DFT results

compound	case	method	remark	result
NH2/NH-terminated β-Si3N4(0001) (6.0 NH2/nm², 6.0 NH/nm²)	etch step (*N)2(*NH)Si(CH3) + HF(g) + H2O(g) → (*N)2(*NH)SiF + CH4(g) + H2O(g) (HF replacing CH3, with H2O as the proton's relay), 1.50 nm² surface cell	r2SCAN+rVV10	not checked against measurements; a proton is already shared or passed in the adsorbed state	co-adsorption energy of both molecules before reaction (negative if bound) -1.45 eV
Ge(110) with a single hydrogen atom chemisorbed on each first-layer germanium atom	etch step (*Ge)(*GeH)2Ge(OH) + H2O(g) + NH3(g) → (*Ge)(*GeH)Ge(OH)2 + *GeH2 + NH3(g) (H2O breaking the Ge-Ge chain bond, with NH3 as the proton's relay), 1.36 nm² surface cell	HSE06-D3(BJ)//r2SCAN+rVV10	not checked against measurements	co-adsorption energy of both molecules before reaction (negative if bound) -0.84 eV; reaction energy (from the separated reactants to the separated products) 1.03 eV; reaction energy (from the separated reactants to the adsorbed products, before desorption) 0.82 eV; desorption energy of the gaseous product 0.21 eV
OH-terminated α-cristobalite SiO2(101) (4.9 single silanols/nm²)	etch step (*O)SiF3 + HF(g) + NH3(g) → *OH + NH3(g) + SiF4(g) (HF breaking the last Si-O back bond, with NH3 as the proton's relay; once the site has reacted with 2 HF), 1.63 nm² surface cell	rev-vdW-DF2//r2SCAN+rVV10	not checked against measurements; a proton is already shared or passed in the adsorbed state	co-adsorption energy of both molecules before reaction (negative if bound) -1.81 eV